According to DFT (r2SCAN), a vacancy on the Ga sublattice in GaSb (charge-state-specific ground-state geometry) (remark: not checked against measurements) has a diagonal component of the isotropic elastic dipole tensor, P_11 = P_22 = P_33 (charge state -3, E_F at VBM, positive for lattice expansion) of -6.8 eV.
At the hybrid DFT (HSE06) level, a Zn atom occupying a Ga lattice site in GaAs (charge-state-specific ground-state geometry) shows a diagonal component of the isotropic elastic dipole tensor, P_11 = P_22 = P_33 (charge state -1, E_F at VBM, positive for lattice expansion) of -0.2 eV.
According to DD-r²SCAN, Ni on Al's site in zinc-blende AlAs in F-43m (in its lowest form at each charge) (remark: not checked against measurements) has an elastic dipole P at charge 0, with P_ij = P δ_ij (positive for expansion of the host) of -2.5 eV.
At the DFT (r2SCAN) level, a Cu atom occupying a Cd lattice site in CdTe (charge-state-specific ground-state geometry) (remark: not checked against measurements) shows a diagonal component of the isotropic elastic dipole tensor, P_11 = P_22 = P_33 (charge state -1, E_F at VBM, positive for lattice expansion) of -6.3 eV.
At the hybrid DFT (HSE06) level, interstitial Cr in InP (at the lowest point of the migration energy curve) (remark: the same calculation in r2SCAN missed its lab check) shows a diagonal component of the isotropic elastic dipole tensor, P_11 = P_22 = P_33 (charge state +1, E_F at VBM, positive for lattice expansion) of 5.0 eV.
At the DFT (r2SCAN) level, N on O's site next to Sc on Mg's site in MgO in Fm-3m (in its lowest form at each charge) (remark: the pair may not be bound; the supercell may bias an open shell's anisotropy; not checked against measurements) shows a diagonal component of the isotropic elastic dipole tensor, P_11 = P_22 = P_33 (charge state +2, E_F at VBM, positive for lattice expansion) of 10.9 eV.
According to DD-r²SCAN, a pair made of a substitutional Ga dopant and a substitutional P dopant in Ge (charge-state-specific ground-state geometry) has an elastic dipole P at charge 0, with P_ij = P δ_ij (positive for expansion of the host) of -2.0 eV.